Computed values

| Formula | Space group | Case | Method | Remark | ¹⁷O quadrupolar coupling constant C_Q [MHz] | net unpaired spin inside the atomic Voronoi polyhedron [electrons] |
|---|---|---|---|---|---|---|
| monoclinic hafnia | P21/c | nearest-neighbor S_O–Ca_Hf pair, charge +1, spin 1/2, on the O site with 3 Hf at a mean 2.08 Å, about C1 symmetry, nucleus: O with 1 S at 2.09 Å and 3 Hf at 2.15 to 2.20 Å, 2.09 Å from the atom with the most spin | r2SCAN on HSE06 geometries | this charge is never the stable one | -4.50 | 0.230 |
| α-Al2O3 | R-3c | Cl on O's site next to N on O's site, charge +1, spin 1/2, about C1 symmetry, nucleus: O with 4 Al at 1.87 to 1.97 Å, 2.81 Å from the atom with the most spin | r2SCAN on HSE06 geometries | - | 2.32 | 0.015 |